DFT results

Crystal & Space group & Case & Functional & Remark & Result & expt. \\
\hline
GaSe & C2/m & sheet, 2 layers & PBEsol+D3(BJ) & - & computed lowest direct bandgap 1.770 eV & bulk GaSe (mixed γ-ε): smallest direct gap 2.13 eV (single crystal, 1.5 K, at zone centre, mixed γ-ε stacking, exciton series fit) \\
ordered Mg0.125Zn0.875S0.125Se0.875 & Cm & - & r²SCAN & - & computed widest gap in the density of states around EF 2.083 eV; computed energy gap between occupied and unoccupied states 2.083 eV & - \\
Sr2Mg4Sn3Bi intermetallic & P-4m2 & - & r²SCAN & - & a-axis lattice constant 4.905 angstrom; cell length c 11.96 angstrom & - \\
Mg2Ni3As (magnesium nickel arsenide) & R-3m & point defect Mn_{Ni}, 1 in every 12 substituted & PBEsol+DMFT & - & maximum long-time d-shell magnetic moment in the paramagnetic phase 2.895 μ_B; largest instantaneous d-shell magnetic moment 3.153 μ_B & - \\
Ta5W4Ru & P4/mmm & - & HSE06 & doubtful: it includes the strain energy of another functional's geometry & formation energy from the elements -0.2 eV per atom & - \\
Hf2Zr3N4 (hafnium zirconium nitride) & P-3m1 & (10-11) facet, 8.2 Å thick layer & PBEsol & - & γ_surf 2.3 J/m² & - \\
Ba4HfO6 (barium hafnium oxide) & R-3c & point defect La_{Ba} (6-fold site), 1 in every 16 substituted & OFR2 & - & maximum local spin moment 0.048 μ_B & - \\
As4BeMgSi2 & I-4 & point defect Sb_{Si} (site 2 of 2), 1 in every 16 substituted & SCAN+rVV10 & - & computed widest gap in the density of states around EF 0.869 eV; computed energy gap between occupied and unoccupied states 0.000 eV & - \\